First-principles data

DFT-HSE06 gives La2InTe (space group Cmcm) a ρ of 6.45 g/cc and a ΔE vs. competing phases of -4 meV atom⁻¹.

r2SCAN+rVV10 gives PdPb2 (space group I4/mcm) a ρ of 12.45 g/cc, a ΔE vs. competing phases of -12 meV atom⁻¹, a cohesive energy (E_coh) of 3.78 eV per atom and a N(EF) of 0.49 per eV per atom.